formula, symmetry, case, functional, remark, result, observed
Al1 As2 Ga3 P2, "Pmm2, orthorhombic", -, r2SCAN+D3(BJ), -, volume per atom 21 A^3/atom, -
Ag1 Al1 Sc1 Zn1, "F-43m, cubic", -, GGA-PBEsol, -, density of states N(E) averaged over approximately E_F ± 0.2 eV 0.305 states/eV per atom; ⟨v_F⟩ 7.863 10⁵ m/s; G_H 37.66 GPa; Young's modulus (Voigt–Reuss–Hill average) 100.5 GPa; second-order elastic constant C11 124.1 GPa; second-order elastic constant C12 88.84 GPa, -
AgNbSe3, Cmcm, -, HSE, -, heat of formation -0.7 eV atom⁻¹, -
Pb2Sn2HgTe5, Cm, -, r²SCAN, -, hole effective mass (harmonic mean over directions) 0.183 m₀, -
Al2 As5 Ga2 In1, "Cm, monoclinic", -1.2% (010) biaxial strain, HSE, -, calculated E_g^dir 1.646 eV; ΔE vs. the undeformed cell 3.288 meV/atom; mean in-plane stress σ_∥ (positive = tensile) -1.853 GPa, -
IGZO, "R3m, rhombohedral", -4.5% [11-20] uniaxial strain, PET-OMat-S (machine-learned potential), -, volume per atom 12 A^3/atom, -
Ni1 Pt1 Sr1, "Imma, orthorhombic", -, r²SCAN, -, volume per atom 18 A^3/atom, -
barium metatantalate, "P4/mmm, tetragonal", fixed SrTa2O6 cell, HSE06+BSE, -, refractive index at 589 nm including excitonic effects 2.327, -
Ag2 Al1 La1 Mg1, "I-4m2, tetragonal", fixed MgLaCu2Al cell, HSEsol, -, calculated E_g 0.0 eV, -
Ga4 Mn1 Re3 Si4, "I4mm, tetragonal", "under uniaxial strain of +3% in the [110] direction, other dimensions fixed", r²SCAN, without LO-TO splitting, ω_max(Γ) 438 cm⁻¹, -
BaZn2Ni, R3m, -, GGA-PBEsol, -, heat of formation -0.2 eV atom⁻¹, -
Ge1 Mo2, "P-31m, trigonal", -, PET-OMAD-S (machine-learned potential), -, heat of formation 0.4 eV atom⁻¹, -
zirconium molybdate, "C2/m, monoclinic", shear strain of +1.12% between the [100] and [010] directions, DD-r2SCANH, -, calculated E_g 5.4 eV, -
Li2H4O2BrI, Pmm2, "+1% uniaxial strain along [001], other dimensions held", r²SCAN, -, minimum optical phonon frequency ω_min at the Γ point (imaginary modes negative) 33.53 cm⁻¹; mean clamped-ion dielectric constant 2.968; isotropically averaged refractive index n(λ → ∞) 1.723, -
ordered Al0.125Ga0.875N, "P3m1, trigonal", -, HSE, -, calculated E_g 3.5 eV, -
Ga1 Mn1 Ti1, "I4mm, tetragonal", fixed VMnGa cell, GGA-PBEsol, doubtful: the gap is so narrow that the bands may be crossed or inverted, calculated E_g 0.0 eV, -
Ga1 Hg1 S2, "I4/mcm, tetragonal", -, r²SCAN, -, density of states N(E) averaged over approximately E_F ± 0.2 eV 0.287 states/eV per atom, -
Ge1 P2 Pb1, "I-42d, tetragonal", -, GGA-PBEsol, -, volume per atom 23 A^3/atom, -
Ag2 As2 Ba1 Ca1, "P-3m1, trigonal", "+2% (11-20) biaxial strain, out-of-plane dimension fixed", r²SCAN, doubtful: the gap is so narrow that the bands may be crossed or inverted, calculated E_g^dir 0.075 eV, -
WMoRhPt, Pmmm, -, MS2, -, density of states N(E) averaged over approximately E_F ± 0.2 eV 0.642 states/eV per atom; ⟨v_F⟩ 4.545 10⁵ m/s, -
Ir1 Mo2 Rh1, "P4/mmm, tetragonal", -, optB88-vdW, -, density of states N(E) averaged over approximately E_F ± 0.2 eV 0.566 states/eV per atom; ⟨v_F⟩ 6.609 10⁵ m/s, -
Cu2 Se2 Sn1 Te2 Zn1, "Fmm2, orthorhombic", -, HSE, -, volume per atom 26 A^3/atom, -
Ta2Ru3, Fmmm, -, optB88-vdW, -, volume per atom 16 A^3/atom, -
C2 Si1 Ti1, "P-4m2, tetragonal", -, TASK, -, hole effective mass (harmonic mean over directions) 1.462 m₀, -
magnesium orthosilicate, "Cmc2_1, orthorhombic", +1.2% (001) biaxial strain, HSE12, -, calculated E_g^dir 7.154 eV, "unstrained Mg2SiO4 (forsterite, Pnma): band gap = 8.7 eV (300 K, normal-incidence specular reflectance)"
Br6 Cd1 Cs2 Sn1, "Fm-3m, cubic", -, GGA-PBEsol, -, hole effective mass (harmonic mean over directions) 0.475 m₀; G_H 10.58 GPa; Young's modulus (Voigt–Reuss–Hill average) 27.95 GPa; second-order elastic constant C11 50.43 GPa; second-order elastic constant C12 13.94 GPa, -
Au8 F6 S1, "R-3, rhombohedral", -, GGA-PBEsol, without LO-TO splitting, ω_max(Γ) 398 cm⁻¹, -
wurtzite beryllium oxide, "P6_3mc, hexagonal", -1% (10-10) biaxial strain, LDA, -, minimum optical phonon frequency ω_min at the Γ point (imaginary modes negative) 330.2 cm⁻¹; mean clamped-ion dielectric constant 3.098; isotropically averaged refractive index n(λ → ∞) 1.760, "unstrained BeO (hexagonal, P63mc): refractive index = 1.719 (293 K); unstrained BeO (wurtzite, P63mc): electronic permittivity = 2.95"
Pt4GeSi, P4/mmm, -, r²SCAN, -, minimum optical phonon frequency ω_min at the Γ point (imaginary modes negative) 73.20 cm⁻¹, -
Ba2 O6 Pb1 Pt2 Sr1, "Cm, monoclinic", "+1.6% (010) biaxial strain, out-of-plane dimension fixed", GGA-PBEsol, -, ΔE vs. the undeformed cell 5.457 meV/atom; mean in-plane stress σ_∥ (positive = tensile) 3.198 GPa, -
Mo3 S6 Te2 Ti1, "P3m1, trigonal", -1.5% (0001) biaxial strain, rVV10, -, calculated E_g 0.0 eV, -
Mo1 O8 V2, "Cmm2, orthorhombic", -2% (001) biaxial strain, HSE12, -, calculated E_g 2.9 eV, -